LAK predicts that LaGe (space group P21/m) has a density of states within about 0.4 eV of the Fermi level of 0.702 states/eV per atom.
DFT (PBEsol) gives Cs2SeI4 (space group I4/mmm) a lowest optical phonon at the zone centre (negative if imaginary) of 14.38 cm⁻¹, a mean electronic relative permittivity of 4.055 and a long-wavelength refractive index (mean over directions) of 2.014.
MVS gives AsTaO4 (space group Cmc21) a calculated smallest direct gap of 3.594 eV.
HSE06 hybrid DFT gives Mo2LaSi2C (space group P4/mmm) (uniaxially strained by +2.4% along [110]) (remark: without LO-TO splitting) a highest zone-center phonon frequency of 519 cm⁻¹.